First-principles data

YAlTeO$_6$ (P$\bar{3}$1c)
functional: G0W0 with the Bethe-Salpeter equation (from r²SCAN)
lowest direct exciton energy (G0W0+BSE): 5.57 eV
computed electron–hole binding energy counted in the optical gap E$_{opt}$: 1.14 eV

AgRhS$_2$ (R3m)
functional: G0W0 with the Wannier-Mott model (from r²SCAN)
remark: with the binding by the Wannier-Mott model
lowest direct exciton energy (G0W0+BSE): 1.30 eV

alpha-molybdic anhydride
functional: G0W0 with the Bethe-Salpeter equation (from r²SCAN)
lowest direct exciton energy (G0W0+BSE): 3.67 eV
computed electron–hole binding energy counted in the optical gap E$_{opt}$: 1.00 eV

SbB$_3$O$_6$ (C2)
functional: G0W0 with the Bethe-Salpeter equation (from r²SCAN)
lowest direct exciton energy (G0W0+BSE): 6.02 eV
computed electron–hole binding energy counted in the optical gap E$_{opt}$: 1.10 eV

cubic lanthanum aluminium oxide (Pm$\bar{3}$m)
functional: G0W0 with the Bethe-Salpeter equation (from r²SCAN)
lowest direct exciton energy (G0W0+BSE): 5.29 eV
computed electron–hole binding energy counted in the optical gap E$_{opt}$: 0.30 eV

ScSbO3 (Pmmn)
functional: G0W0 with the Bethe-Salpeter equation (from r²SCAN)
lowest direct exciton energy (G0W0+BSE): 3.62 eV
computed electron–hole binding energy counted in the optical gap E$_{opt}$: 0.51 eV

cristobalite-type boron orthophosphate
functional: G0W0 with the Bethe-Salpeter equation (from r²SCAN)
lowest direct exciton energy (G0W0+BSE): 10.22 eV
computed electron–hole binding energy counted in the optical gap E$_{opt}$: 1.30 eV

hexagonal Al$_4$SiC$_4$
functional: G0W0 with the Wannier-Mott model (from r²SCAN)
remark: with the binding by the Wannier-Mott model
lowest direct exciton energy (G0W0+BSE): 2.85 eV

MoAs$_2$O$_7$ (P2$_1$/c)
functional: G0W0 with the Bethe-Salpeter equation (from r²SCAN)
lowest direct exciton energy (G0W0+BSE): 3.66 eV
computed electron–hole binding energy counted in the optical gap E$_{opt}$: 1.89 eV

SrBi$_2$O$_4$ (C2/m)
functional: G0W0 with the Bethe-Salpeter equation (from r²SCAN)
lowest direct exciton energy (G0W0+BSE): 3.94 eV
computed electron–hole binding energy counted in the optical gap E$_{opt}$: 0.38 eV

Ba$_4$PtTi$_3$O$_{12}$ (R$\bar{3}$m)
functional: G0W0 with the Bethe-Salpeter equation (from r²SCAN)
lowest direct exciton energy (G0W0+BSE): 2.93 eV
computed electron–hole binding energy counted in the optical gap E$_{opt}$: 0.59 eV

LaAuS2 (Pbcm)
functional: G0W0 with the Wannier-Mott model (from r²SCAN)
remark: with the binding by the Wannier-Mott model
lowest direct exciton energy (G0W0+BSE): 2.19 eV